Calculated properties

- rhenium iron silicide (ReFe₂Si₃) (Cmmm, #65): DFT (r2SCAN) (remark: doubtful) cell volume per atom 14 Å³/atom
- radium platinum chloride (RaPtCl₆) (R3̄m, #166): PET-MAD-S 1.6 (machine-learned potential) (remark: without LO-TO splitting) highest phonon wavenumber at q = 0 (without LO–TO splitting) 328 1/cm
- magnesium zinc selenide (MgZnSe₂) (R3m, #160): SevenNet-0 (machine-learned potential) (remark: without LO-TO splitting) highest phonon wavenumber at q = 0 (without LO–TO splitting) 293 1/cm
- mercury cadmium sulfide (HgCd₃S₄) (R3m, #160): DFT (PBEsol) density ρ 5.533 g/cm³, average nearest-neighbor distance 2.529 angstrom, lattice parameter along the a axis 4.137 angstrom, lattice parameter c 40.47 angstrom, mean Cd-site bond distance (CN = 4) 2.528 angstrom
- ScSb (scandium antimonide) (P4/mmm, #123): DFT (PBEsol) density of states within about 0.2 eV of the Fermi energy 1.239 states/eV per atom, Fermi velocity averaged over the Fermi surface 2.902 10⁵ m/s
- Ba₅BiSbO₂ (Cm, #8): DFT (r2SCAN) average electron effective mass 0.81 m_0
- Ba2GaO4 (I4/mmm): DFT (r2SCAN) density of states within about 0.2 eV of the Fermi energy 1.263 states/eV per atom
- V-Mn-Fe compound V₅MnFe₄ (P4/mmm, #123), -1.5% biaxial strain in the (001) plane: MGGAC (remark: doubtful) density of states within about 0.2 eV of the Fermi energy 0.761 states/eV per atom, spin polarisation near the Fermi level 44.63 %, largest atomic spin magnetic moment 1.935 Bohr magnetons